Crystal & System & Theory & Remark & Result \\
\hline
single-silanol-terminated (101) surface of α-cristobalite SiO$_2$ with a hydroxyl density of 4.9 nm⁻² & etch step (*O)SiF2(CH3) + HF(g) → *OH + SiF3(CH3)(g) (HF breaking the last Si-O back bond), 1.63 nm² cell & r2SCAN+rVV10 & - & ΔZPE‡ (relative to the adsorbed state) -0.06 eV; ΔZPE (separated reactants → TS) 0.02 eV; change in zero-point energy upon adsorption, before reaction 0.08 eV; ZPVE term in ΔE$_r$ (sep. reactants → sep. products) 0.06 eV \\
(110) face of germanium capped with chlorine atoms & reaction AsH3(g) + Cl* → AsH2* + HCl(g) (exchange with a surface group; the two bonds swap partners) at a surface Ge atom, 1.36 nm² cell & r2SCAN+rVV10 & includes the strain of a crowded layer & ΔZPE‡ (transition state minus adsorbed state) -0.04 eV; ZPE(TS) − ZPE(separated reactants) -0.01 eV; change in zero-point energy on adsorption, before reaction 0.02 eV; change in the reaction energy on including ZPE, for separated reactants going to separated products 0.00 eV \\
unpassivated Si(111)-2×2 with adatoms and rest atoms & etch step CH2F2(g) → CH2F (on 1 Si) + F (on 1 Si) (CH2F2 breaking its C-F bond), 1.54 nm² cell & r2SCAN+rVV10 & - & zero-point energy correction to the activation barrier, relative to the adsorbed state -0.03 eV; ΔZPE of the transition state relative to the separated reactants -0.02 eV; ZPVE correction to the adsorption energy before reaction 0.02 eV; ZPE(product) − ZPE(separated reactants) 0.02 eV \\
pristine amorphous Al$_2$O$_3$ & etch step *AlF + HF(g) → *AlF-F + H (on 1 O) (HF splitting its H-F bond; once the site has reacted with 1 HF), at a site with one Al that starts bonded to F at 1.66, O at 1.71, O at 1.79 and O at 1.83 Å, 1.11 nm² cell & r2SCAN+rVV10 & one patch of a glass that a learned potential made & ΔZPE‡ (relative to the adsorbed state) -0.04 eV; ΔZPE (separated reactants → TS) 0.03 eV; change in zero-point energy upon adsorption, before reaction 0.07 eV; ZPE(product) − ZPE(separated reactants) 0.13 eV \\